First-principles data

* Ba2VN3 in Cmce: DFT-r2SCAN calculated smallest valence-to-conduction band separation at the same k-point 1.78 eV
* CsPO3 in P21/c: DFT-r2SCAN effective mass of electrons at an angle of 2° to [10−1] 0.45 mₑ, effective electron mass in the b direction 0.46 mₑ, effective mass of conduction electrons along a direction inclined 23° to the reciprocal lattice vector a* 0.47 mₑ
* Y2Au2Al3 in No. 12: DFT-r2SCAN unscreened free-electron (Drude) plasma energy 3.58 eV, minimum principal-axis bare plasma energy ħω_p,min 2.91 eV, lowest plasmon excitation energy 13.93 eV, LSPR quality factor −ε′/ε″ (λ = 633 nm) 0.32, solar energy absorption of an opaque layer 40 %, daylight transmittance of a 10 nm film 27 %
* MgIn6Ga in No. 123: DFT-r2SCAN average atomic basin volume of magnesium from Bader analysis 8.5 Å^3, average atomic basin volume of indium from Bader analysis 27.2 Å^3, average atomic basin volume of gallium from Bader analysis 22.5 Å^3
* Mn2ZnGa in No. 139: DFT-r2SCAN partial DOS of Mn 3d states at EF per eV and Mn atom 0.58, partial DOS of Zn 3d states at EF per eV and Zn atom 0.012, partial DOS of Ga 4s states at EF per eV and Ga atom 0.041, partial DOS of Ga 4p states at EF per eV and Ga atom 0.32
* Mg7Mn in No. 187: DFT-r2SCAN magnetic moment 0.5 μB per atom
* Y2Rh5SiB2 in No. 127: DFT-r2SCAN 2p orbital population per B atom (occupied states) 2.4, normalized first moment of the occupied B 2p projected density of states about EF -4.25 eV
* NiPtGeO6 in P-31c: r2SCAN+U volume 10 Å^3/atom
* K2MoBr4Cl2 in C2/m: r2SCAN+U+rVV10 spacing between the uppermost valence band and the next one of like spin 0.11 eV
* TiMnB3 in Cmcm: DFT-r2SCAN shear modulus G 231 GPa, elastic modulus 525 GPa, transverse contraction ratio 0.14, theoretical density 5.28 g/cm^3, bulk modulus (K) 238 GPa, universal anisotropy index (5G_V/GR + KV/KR − 6) 0.10
* MgTiZn2 in No. 123: DFT-r2SCAN avg. Im ε_inter for λ from 800 to 2500 nm 27
* CuAg2Zn9 in No. 2: DFT-r2SCAN 3d orbital population per Cu atom (occupied states) 9.8, normalized first moment of the occupied Cu 3d projected density of states about EF -3.43 eV, 4d orbital population per Ag atom (occupied states) 9.9, normalized first moment of the occupied Ag 4d projected density of states about EF -5.41 eV, 3d orbital population per Zn atom (occupied states) 10, normalized first moment of the occupied Zn 3d projected density of states about EF -7.86 eV
* ErPt2 in Fd-3m: DFT-r2SCAN ε1 at 633 nm 17, Im(ε) at 633 nm 20
* Sc2IrCu in No. 225: DFT-r2SCAN bulk modulus B 136 GPa
* Ta4Ru in I4/m: DFT-r2SCAN interband part of Im ε(ω) at a photon energy of 3 eV 19, interband part of Im ε(ω) at a photon energy of 5 eV 13
* MgHf2In in P4/mmm: DFT-r2SCAN ε1 at 633 nm -0.45, Im(ε) at 633 nm 16
* CaAuZn2 in No. 63: DFT-r2SCAN minimum Zn–Zn interatomic distance 2.51 Å, shortest Au–Zn distance 2.59 Å, shortest Ca–Zn distance 3.09 Å, shortest Ca–Au distance 3.11 Å
* Sr4FeSbO8 in No. 65: DFT-HSE06 calculated Eg 3.6 eV
* Mg2Zn3Ga2 in No. 12: DFT-r2SCAN density of states at the Fermi level 0.25 per eV per atom
* NaLiMnCl4 in Imma: r2SCAN+U shortest Li–Cl distance 2.36 Å, shortest Mn–Cl distance 2.50 Å, shortest Na–Cl distance 2.71 Å
* Pb2BiTaO6 in No. 148: DFT-r2SCAN volume 15 Å^3/atom
* MgAu6Zn12 in No. 148: DFT-r2SCAN interband part of Im ε(ω) at a photon energy of 3 eV 12, interband part of Im ε(ω) at a photon energy of 5 eV 3.3
* C22H30N4O2 in No. 2: r2SCAN with spin–orbit coupling r2SCAN band gap with spin-orbit coupling 1.86 eV
* Ni2MnSbO6 in No. 1: r2SCAN+U electron band mass 4.00 mₑ